Simulation summary

ZnZrO3 (zinc zirconate) in R3c, (11-20) surface plane, film 5.3 angstroms in thickness by PBEsol → γ_surf 1.28 J m⁻²
In6PSb5 in P-3m1, (10-10) surface plane, film 7.3 angstroms in thickness by PBE → γ_surf 0.29 J m⁻²